First-principles data

Formula	Space group	Functional	Remark	ΔE_mix vs. P2/m MgPb4SnS6 and P2/m MgPb4SnSe6 [meV/atom]
MgPb4SnSe4S2	P2/m	PET-OMAD-S (machine-learned potential)	doubtful: the cell and its end members may not have kept one structure	7.343